Calculated properties

[r²SCAN] tetragonal thallium strontium mercury bromide (Tl24SrHg7Br40) (No. 119), (100) surface plane (remark: perhaps lowered by a distortion): surface energy σ = 0.13 J/m²